Simulation summary

crystal & case & functional & shortest hydrogen bond (N-H···N, from the surface's H to the acceptor) [Å] & largest change in C-N bond length on adsorption [Å] \\
\hline
HNMe2 adsorbed on GaN(10-10), with one F on each top Ga and one H on each top N & coverage 1.01 per nm², intact & r2SCAN+rVV10 & 1.62 & 0.012 \\